Simulation summary

1. LiO₃Sb in R3̄, temperature: 300, carriers: electrons, doping: 19: r2SCAN's bands with HSE06's correction to the gap (without spin-orbit coupling) calculated band gap of the bands used 5.00 eV